DFT results

HSE06 on r²SCAN geometries predicts that an O atom (bonded to 3 Ga; 3.10 Å from the defect) at interstitial H (charge -1; as a hydroxyl; nearest metals Ga at 2.2 Å, Ga at 2.7 Å, Ga at 3.0 Å, Ga at 3.2 Å and Ga at 3.3 Å) in Ga2O3 (amorphous) (remark: such values missed their lab check; a learned potential made the glass; metals trap two of the electrons, and in HSE06 such forms are almost never as stable as charge +1; includes a lasting rearrangement of the glass) has a ¹⁷O NMR quadrupolar coupling parameter C_Q of 6.43 MHz.
LAK on r²SCAN geometries gives an O atom (bonded to 1 In and 3 Zn; 3.82 Å from the defect) at interstitial H (charge -1; as H on metal; nearest metals Ga at 1.8 Å, Zn at 1.8 Å, Zn at 2.0 Å, Ga at 2.7 Å and In at 3.5 Å) in InGaZnO4 (amorphous, quench rate = 270 K/ps) (remark: such values missed their lab check; a learned potential made the glass; usually not the lowest form at this charge) a ¹⁷O NMR quadrupolar coupling parameter C_Q of -4.55 MHz.